First-principles data

[DFT-HSE06] monoclinic HfZrO4 (space group Pc), Zr-site La adjacent to Hf-site Ti (La(Zr)–Ti(Hf)), compositionally ordered alloy (remark: the host may rearrange around La_Zr–Ti_Hf(+1); shallow levels aren't counted): highest charge state in which the defect is stable = 1 e
[DFT-r2SCAN] 4H-SiC (space group P63mc), Al on Si's site next to N on C's site: lowest calculated energy vs. the NN pair (charge 0, separation 3.61 Å) = 0.67 eV
[r2SCAN+rVV10 with HSE06 band edges] stannite-type Cu2CdSnTe4, Te-site F (F(Te)), under the most favorable growth conditions for the defect: ΔE_f(q = +1) with the Fermi energy at the VBM = 1.35 eV, ΔE_f(q = 0) with the Fermi energy at the VBM = 1.89 eV, ΔE_f(q = -1) with the Fermi energy at the VBM = 2.04 eV
[r2SCAN+rVV10 with HSE06 band edges] defect chalcopyrite CdAl2Te4, Te interstitial (Te(i)) (remark: further charges may be stable): no. of unpaired electrons for defect charge +2 = 0.00, no. of unpaired electrons for defect charge +1 = 1, no. of unpaired electrons for defect charge 0 = 0.00, no. of unpaired electrons for defect charge -2 = 0.00
[DFT-HSE06] monoclinic ZrO2, vacant O site adjacent to a H interstitial defect (Va(O)–H(i)): (-1/-2) CTL above the VBM = 5.07 eV, (-1/-2) CTL below the CBM = 0.14 eV
[DD-RSH-CAM] orthorhombic Mg2CdS3 (space group Fdd2), Cd-on-S antisite defect (Cd(S)), crystallographic site 16b, atomic coordinates (0.0, 0.25, 0.37) (remark: further charges may be stable): (+2/+1) CTL above the VBM = 3.02 eV, (+2/+1) CTL below the CBM = 1.45 eV, (+1/0) CTL above the VBM = 3.37 eV, (+1/0) CTL below the CBM = 1.10 eV, (0/-1) CTL above the VBM = 4.28 eV, (0/-1) CTL below the CBM = 0.19 eV
[r2SCAN+rVV10] orthorhombic Cd4Te3S (space group Pmm2), (010) face, top layer CdS, then CdTe, from the bulk band edges: valence band maximum below the vacuum level = 5.46 eV
[r2SCAN+rVV10] trigonal MgCdTe2 (space group P3m1): nearest-neighbour bond length d(Mg–Te) = 2.79 angstrom, nearest-neighbour bond length d(Cd–Te) = 2.82 angstrom
[DFT-r2SCAN] triclinic Cs4B9S9 (space group P-1), (100) face, top layer Cs3S, then S: outward relaxation of surface S atoms relative to the slab center = -0.16 angstrom
[PBE0] cubic Sc2O3, Sc-site Al adjacent to O-site N (Al(Sc)–N(O)) (remark: the host may rearrange around Al_Sc–N_O(+3)): (+4/+3) CTL above the VBM = 1.71 eV, (+3/+2) CTL above the VBM = 1.86 eV
[DFT-r2SCAN] monoclinic Ti2VC2 (space group C2/m): nearest-neighbour bond length d(V–C) = 1.99 angstrom, nearest-neighbour bond length d(Ti–C) = 2.05 angstrom
[DFT-HSE06] AlN, Al-site Be adjacent to Al-site Ge (Be(Al)–Ge(Al)): binding energy E_b for E_F at the VBM (positive means attraction) = 0.09 eV, binding energy E_b for E_F at midgap (positive means attraction) = 0.65 eV, binding energy E_b for E_F at the CBM (positive means attraction) = -0.21 eV, binding energy E_b for neutral defects (positive means attraction) = 4.87 eV
[r2SCAN with HSE06 band edges] orthorhombic SrSi6N8 (space group Imm2), vacant Si site (Va(Si)), 4d site at (0, 0.37, 0.49): zero-phonon line for electron capture in charge state -1 = 2.66 eV, d_FC (electron capture, initial charge state -1) = 0.82 eV, mean energy of the phonons coupled to electron capture by a center of charge -1 = 87 meV, lower bound on the Huang–Rhys factor S for electron capture in charge state -1 = 9.5, classical electron capture barrier ΔE_b (initial charge -1) = 1.02 eV, E_em (radiative e⁻ capture, initial charge -1) = 1.83 eV
[DFT-r2SCAN] orthorhombic Y3ZnN (space group Pnma), neutral vacant Y site (Va(Y)), Wyckoff position 8d at (0.24, 0.04, 0.74), in the Y-rich limit: E_f = 2.68 eV
[r2SCAN+rVV10 with HSE06 band edges] zinc-blende InAs (space group F-43m), As on In's site (remark: further charges may be stable): zero-phonon line for electron capture in charge state +2 = 0.27 eV, d_FC (electron capture, initial charge state +2) = 0.17 eV, mean energy of the phonons coupled to electron capture by a center of charge +2 = 21 meV, lower bound on the Huang–Rhys factor S for electron capture in charge state +2 = 8.0, classical electron capture barrier ΔE_b (initial charge +2) = 0.02 eV
[DFT-HSE06] sinoite (Si2N2O), Si-site Al adjacent to N-site C (Al(Si)–C(N)) (remark: the host may rearrange around Al_Si–C_N(+2)): metastable (+2/+1) CTL above the VBM = 1.25 eV, metastable (+2/+1) CTL below the CBM = 5.35 eV